Simulation summary

1. non-crystalline Si3N4 with 4.3 surface NH2 and 4.3 surface NH per square nanometer, reaction Ru(chd)(CO)3 → Ru(chd)(CO)2* + CO (Ru(chd)(CO)3 = tricarbonyl(1,3-cyclohexadiene)ruthenium), 1.16 nm² cell: r2SCAN+rVV10 (remark: one patch of a glass that a learned potential made; the slab has a lower form) Bader atomic charge of the N atom taking part in the reaction, at the transition state -1.54 e, Bader atomic charge of the Ru atom taking part in the reaction, at the transition state 0.83 e, Bader atomic charge of the C atom taking part in the reaction, at the transition state 1.08 e